When Ti2InN (P63/mmc) is calculated with DFT-r2SCAN, the crystal density is 6.52 g cm⁻³, the energy relative to the most stable decomposition products is -52 meV atom⁻¹, the energy of cohesion is 5.34 eV/atom and the total DOS at the Fermi energy is 0.55 per eV per atom. When Ti2InN (P63/mmc) is measured, the density is 6.54 g/cm³ (hexagonal, X-ray density).
When MgTeO4 (P21/c) is calculated with DFT-r2SCAN, the bulk modulus B is 148 GPa.
When SiSe (Pnma) is calculated with DFT-r2SCAN, the shear modulus μ is 18 GPa and the elastic modulus is 42 GPa.
When CaBaTe4(212) (P4/nbm) is calculated with DFT-r2SCAN, the surface energy per unit area is 0.41 J m⁻².